Relaxed structures from a DFT study of an ordered monolayer of the amine C4H11N (R-NH2 → RNH2*, R = butyl) on bare tetragonal W2N(001), of the β-Mo2N type

They can include metastable forms, forms that only their symmetry keeps from distorting, and reference structures, such as a clean host or a free molecule. Many lattices were held, and may come from another functional. Learned potentials proposed many of the starting structures, and made any amorphous part.

A slab (4 C, 11 H, 5 N and 8 W atoms), relaxed in rev-vdW-DF2 with the first 6 atoms held:
28
Lattice="3.0256 -3.0256 0 3.0256 3.0256 0 0 0 30" pbc="T T F"
W 3.026 0 1
N 1.513 -1.513 1.143
W 0 0 1.286
W 1.513 1.513 2.96
N 3.026 0 3.103
W 1.513 -1.513 3.246
N 4.533 -1.503 5.059
W 0.01 -0.01 5.144
W 3.021 0.004 5.382
W 1.541 -1.524 7.034
W 4.506 -1.516 7.166
N 3.028 2.989 7.33
H 2.859 1.089 9.332
N 1.829 1.205 9.382
H 1.463 0.254 9.574
H 4.788 0.141 10.091
C 4.522 -0.87 10.464
H 3.426 -0.886 10.599
H 3.319 1.806 11.544
C 2.234 1.846 11.765
H 1.955 0.832 12.116
H 2.245 -2.178 12.502
C 5.011 -0.162 12.877
H 3.933 -0.13 13.114
H 0.838 -0.472 13.949
C 2.779 2.574 14.151
H 2.504 1.595 14.577
H 5.621 0.313 14.923

A slab (4 C, 11 H, 5 N and 8 W atoms), relaxed in rev-vdW-DF2 with the first 6 atoms held:
28
Lattice="3.0256 -3.0256 0 3.0256 3.0256 0 0 0 30" pbc="T T F"
W 3.026 0 1
N 1.513 -1.513 1.143
W 0 0 1.286
W 1.513 1.513 2.96
N 3.026 0 3.103
W 1.513 -1.513 3.246
W 3.015 -3.015 5.144
N 1.522 1.507 5.059
W 3.029 -0.005 5.383
W 1.498 -1.486 7.035
W 1.51 1.485 7.167
N 6.016 0.006 7.33
H 4.129 -0.169 9.339
N 4.232 -1.201 9.383
H 3.277 -1.557 9.566
H 3.163 1.708 10.108
C 2.142 1.467 10.471
H 2.096 0.371 10.605
H 4.861 0.272 11.552
C 4.864 -0.814 11.77
H 3.837 -1.062 12.105
H 3.854 2.144 12.536
C 2.83 1.927 12.897
H 2.815 0.848 13.137
H 2.591 -2.233 13.962
C 5.581 -0.291 14.165
H 4.583 -0.518 14.575
H 3.297 2.516 14.95

A slab (4 C, 11 H, 5 N and 8 W atoms), relaxed in rev-vdW-DF2 with the first 6 atoms held:
28
Lattice="3.0256 -3.0256 0 3.0256 3.0256 0 0 0 30" pbc="T T F"
W 3.026 0 1
N 1.513 -1.513 1.143
W 0 0 1.286
W 1.513 1.513 2.96
N 3.026 0 3.103
W 1.513 -1.513 3.246
W 3.027 -3.022 5.144
N 1.516 1.516 5.058
W 3.026 0.005 5.387
W 1.519 -1.503 7.036
W 4.517 -1.526 7.168
N 3.011 3.011 7.317
N 4.659 -1.27 9.412
H 4.282 -0.314 9.546
H 2.661 1.835 9.485
H 1.392 -0.186 10.139
H 3.073 -2.093 10.507
C 1.148 0.848 10.466
H 2.898 1.144 11.667
C 1.8 1.155 11.812
H 4.57 -0.836 12.118
H 1.663 -0.848 12.601
C 1.441 0.184 12.935
H 0.353 0.219 13.121
H 3.284 0.416 14.081
C 2.193 0.471 14.234
H 1.962 1.48 14.614
H 1.928 -0.251 15.022

A slab (8 C, 22 H, 14 N and 24 W atoms), relaxed in rev-vdW-DF2 with the first 18 atoms held:
68
Lattice="-3.0256 9.0769 0 -6.0513 0 0 0 0 30" pbc="T T F"
W -3.026 0 1
W -6.051 3.026 1
W -3.026 6.051 1
N -1.513 1.513 1.143
N -4.538 4.538 1.143
N -7.564 7.564 1.143
W 0 0 1.286
W -3.026 3.026 1.286
W -6.051 6.051 1.286
W -4.538 1.513 2.96
W -1.513 4.538 2.96
W -4.538 7.564 2.96
N -3.026 0 3.103
N -6.051 3.026 3.103
N -3.026 6.051 3.103
W -1.513 1.513 3.246
W -4.538 4.538 3.246
W -7.564 7.564 3.246
W -6.045 0 5.142
N -4.535 1.513 5.098
W -3.034 3.025 5.139
N -1.517 4.544 5.054
N -4.529 7.556 5.059
W -6.052 6.052 5.161
W -6.056 3.047 5.371
W -3.024 6.05 5.378
W -6.048 9.053 5.376
W -1.506 1.522 6.994
W -4.538 4.535 7.03
W -7.562 7.569 7.03
W -4.544 1.501 7.142
W -1.526 4.518 7.166
W -4.536 7.57 7.168
N -3.036 3.017 7.323
N -3.029 9.075 7.328
N -6.055 6.043 7.355
H -5.614 8.733 9.242
N -7.32 4.316 9.414
N -4.8 8.103 9.361
H -6.297 4.171 9.453
H -1.776 2.3 9.564
H -4.001 8.716 9.587
H -7.518 5.222 9.857
H -3.034 3.413 10.1
H -5.74 6.384 10.079
C -1.948 3.228 10.151
H -3.285 6.017 10.219
C -5.072 7.162 10.477
H -8.368 8.135 10.937
H -5.763 1.885 10.992
C -3.802 6.546 11.043
H -5.42 3.582 11.308
H -5.608 7.696 11.282
C -1.455 3.027 11.581
C -6.008 2.719 11.677
C -2.875 7.571 11.711
H -4.1 5.78 11.784
H -2.027 2.181 12.01
H -1.701 3.907 12.207
H -7.292 6.198 12.198
H -3.491 8.314 12.253
C -7.942 6.937 12.695
H -4.477 2.172 13.14
C -5.556 2.387 13.099
H -7.291 7.694 13.16
H -6.088 1.503 13.489
H -2.428 6.414 13.503
H -5.759 3.224 13.787

A slab (8 C, 22 H, 14 N and 24 W atoms), relaxed in rev-vdW-DF2 with the first 18 atoms held:
68
Lattice="-3.0256 9.0769 0 -6.0513 0 0 0 0 30" pbc="T T F"
W -3.026 0 1
W -6.051 3.026 1
W -3.026 6.051 1
N -1.513 1.513 1.143
N -4.538 4.538 1.143
N -7.564 7.564 1.143
W 0 0 1.286
W -3.026 3.026 1.286
W -6.051 6.051 1.286
W -4.538 1.513 2.96
W -1.513 4.538 2.96
W -4.538 7.564 2.96
N -3.026 0 3.103
N -6.051 3.026 3.103
N -3.026 6.051 3.103
W -1.513 1.513 3.246
W -4.538 4.538 3.246
W -7.564 7.564 3.246
W -6.04 0.011 5.094
N -4.53 1.499 5.064
W -3.022 3.007 5.142
N -1.519 4.529 5.1
W -6.044 6.071 5.089
N -4.523 7.569 5.123
W -6.037 3.047 5.344
W -2.982 6.078 5.376
W -6.032 9.074 5.373
W -4.619 4.567 6.998
W -4.479 1.542 7.09
W -1.508 1.547 7.054
W -7.437 4.566 7.121
W -7.658 7.495 7.141
N -0.016 0.042 7.201
W -4.6 7.387 7.191
N -3.042 3.126 7.336
N -6.076 6.048 8.066
N -3.128 7.059 8.824
H -3.097 6.046 9.014
H -6.041 6.022 9.099
N -1.679 1.637 9.34
H -2.703 1.536 9.412
H -1.243 3.687 9.467
H -1.287 0.769 9.72
H -5.243 2.145 9.888
H -8.661 8.711 10.019
C -1.216 2.805 10.142
C -3.203 7.783 10.11
H -4.259 8.069 10.323
H -7.206 5.755 10.513
C -5.863 2.606 10.69
H -5.403 3.597 10.873
H -1.93 3.007 10.963
H -6.679 7.387 10.957
C -7.312 6.539 11.283
C -2.722 6.986 11.327
H -3.372 6.096 11.454
H -3.913 0.778 11.554
H -0.372 0.857 11.853
C -5.81 1.768 11.971
H -2.883 7.612 12.226
C -4.383 1.378 12.354
H -3.758 2.273 12.511
H -5.772 5.653 12.562
C -6.818 5.995 12.622
H -6.278 2.338 12.794
H -7.432 5.14 12.953
H -4.355 0.784 13.281
H -6.873 6.765 13.409

A slab (8 C, 22 H, 14 N and 24 W atoms), relaxed in rev-vdW-DF2 with the first 18 atoms held:
68
Lattice="-3.0256 9.0769 0 -6.0513 0 0 0 0 30" pbc="T T F"
W -3.026 0 1
W -6.051 3.026 1
W -3.026 6.051 1
N -1.513 1.513 1.143
N -4.538 4.538 1.143
N -7.564 7.564 1.143
W 0 0 1.286
W -3.026 3.026 1.286
W -6.051 6.051 1.286
W -4.538 1.513 2.96
W -1.513 4.538 2.96
W -4.538 7.564 2.96
N -3.026 0 3.103
N -6.051 3.026 3.103
N -3.026 6.051 3.103
W -1.513 1.513 3.246
W -4.538 4.538 3.246
W -7.564 7.564 3.246
N -4.526 1.503 5.067
W -3.022 3.028 5.139
N -7.561 4.536 5.097
N -4.538 7.564 5.051
W -0.003 0.007 5.163
W -6.064 6.057 5.151
W -6.049 3.003 5.376
W -3.03 6.07 5.368
W -6.051 9.07 5.382
W -1.518 1.525 7.029
W -4.533 4.549 6.998
W -7.584 7.567 7.026
W -7.546 4.525 7.138
W -4.542 1.508 7.175
W -4.543 7.539 7.164
N -3.036 3.031 7.325
N -6.065 6.056 7.347
N -3.041 9.073 7.359
H -5.44 2.902 9.162
N -4.787 2.121 9.371
N -4.67 7.577 9.413
H -5.625 7.94 9.522
H -3.885 2.562 9.602
H -4.797 5.489 9.634
H -4.043 8.328 9.728
H -2.393 6.189 9.809
H -6.228 0.863 10.198
C -4.486 6.358 10.25
H -7.096 8.716 10.42
C -5.319 1.385 10.541
C -3.049 6.19 10.706
H -2.436 1.457 10.808
H -3.175 4.053 10.831
H -6.813 4.573 11.016
H -5.163 6.399 11.123
C -4.315 0.425 11.161
H -5.643 2.114 11.309
H -2.75 7.049 11.335
C -2.856 4.888 11.48
C -3.049 1.12 11.67
C -7.459 4.661 11.906
H -7.839 8.992 12.006
H -4.902 8.394 12.093
H -3.344 2.035 12.216
H -3.522 4.873 12.363
H -1.299 3.739 12.499
H -7.087 5.498 12.521
C -2.203 0.243 12.593
H -1.301 0.773 12.937
H -5.802 9.024 13.487
